Computed values

amorphous In-Ga oxide (In:Ga = 1:2), O atom (neighbours Ga at 1.83 Å (which has 4 O), In at 2.06 Å (5 O), In at 2.15 Å (5 O)), defect-free, quenched sample 5 / LAK ΔSCF on r²SCAN geometries (remark: not checked against measurements; a learned potential made the glass) / XPS chemical shift ΔE_b of the O 1s level relative to its mean in the defect-free film 0.22 eV
wurtzite zinc(II) oxide (P63mc), defect pair of O-site N and Zn-site Ga, charge +1, spin 1/2, about Cs symmetry, nucleus: O with 1 Ga at 1.88 Å and 3 Zn at 2.02 to 2.04 Å, 3.03 Å from the atom with the most spin / hybrid DFT (HSE06) / ¹⁷O hyperfine coupling (A_xx + A_yy + A_zz)/3 -1.92 MHz / electron–nuclear dipolar coupling constant T for ¹⁷O (A∥ = A_iso + 2T) -2.77 MHz / ¹⁷O quadrupole coupling constant -1.99 MHz / quadrupolar asymmetry parameter η_Q 0.01 / ∫(ρ↑ − ρ↓) dV over the atom's Voronoi cell 0.014 electrons / p contribution to the site's PAW-sphere spin magnetisation 0.013 electrons
Zr at the Rh(111)/TaN(0001) coincidence interface with Ta-terminated WC-type TaN, solute at the most open of the Rh sites, 1.00 nm² of interface per solute, matching 16:13 surface unit cells, rotated 13.9°, TaN at 1.5% and 1.5% strain / DFT (r2SCAN) (remark: not checked against measurements; an idealized interface, with no sites tried inside the TaN) / segregation energy ΔE_seg from a bulk Rh substitutional site (negative if bound) 1.51 eV
m-hafnium dioxide, defect pair of Hf-site Ti and Hf-site Lu, charge +1, spin 1, about C1 symmetry, nucleus: Ti with 7 O at 1.82 to 2.22 Å, part of the defect, 2.08 Å from the atom with the most spin / PBEsol on HSE06 geometries / ∫(ρ↑ − ρ↓) dV over the atom's Voronoi cell -0.029 electrons
oxygen interstitial close to the amorphous HfO2/amorphous InGaZnO4 interface, 6.1 Å into the amorphous InGaZnO4 from interface 1, bonded to 1 In + 1 O + 1 Zn at charge 0, bonded to 3 Ga + 1 In at charge -2 / hybrid DFT (HSE06) (remark: one site in one model; one charge is only metastable; the glass itself may hold the carrier; this method missed its lab check) / (0/-1) charge transition level above the a-InGaZnO4 VBM 2.68 eV / (0/-1) charge transition level below the CBM of amorphous InGaZnO4 -0.06 eV / (0/-1) charge transition level above the a-HfO2 VBM 2.45 eV / (0/-1) charge transition level below the CBM of amorphous HfO2 3.11 eV
adsorbate-free β-Si3N4(0001), surface N atom (bonded to 2 Si, and to C of the adsorbate; 0.4 Å below the adsorbate-free surface's top heavy atom) beside intact adsorbed CO2, areal coverage of 0.67 per square nanometer / r²SCAN on r²SCAN+rVV10 geometries (remark: the surface is metastable, as it has a lower form) / net Bader charge of the nitrogen atom in the ground state -1.88 e / Bader charge of N with the core hole (hole charge included) -1.50 e
CH3-terminated amorphous SiO2 (4.1 Si-CH3 nm⁻²), surface Si atom (bonded to 3 O, and to O of the adsorbate; 1.5 Å below the adsorbate-free surface's top heavy atom) beside reacted NO (turned into CH3NO (with CH3 from the slab, on Si)), areal coverage of 0.69 per square nanometer / r²SCAN ΔSCF on r²SCAN+rVV10 geometries (remark: its lab check passed, but had no case like this; one small patch, and a learned potential made the glass; other products may be lower) / Si 2p3/2 BE (vs. E_vac of the adsorbate-free surface, one-point calibration to experiment) 108.13 eV / E_B(Si 2p3/2) − E_B(substrate Si 2p3/2) 0.04 eV / initial-state Si 2p3/2 chemical shift referenced to the substrate signal -0.03 eV / Si 2p3/2 final-state shift vs. the substrate line 0.07 eV
the reaction SiH2I2* → SiHI2* + H* on Si-terminated IrSi(011) (axes b < a < c) precovered with 8.9 Cl per nm², 1.57 nm² cell / harmonic transition-state theory on optB88-vdW//rev-vdW-DF2 (remark: the same calculation in rev-vdW-DF2 missed its lab check on clean surfaces' barriers; it may split as it lands; only an estimate, as no saddle converged) / base-10 logarithm of the forward reaction rate constant in s⁻¹ at 200 °C 0.7 / base-10 logarithm of the forward reaction rate constant in s⁻¹ at 300 °C 2.6 / base-10 logarithm of the forward reaction rate constant in s⁻¹ at 400 °C 4.0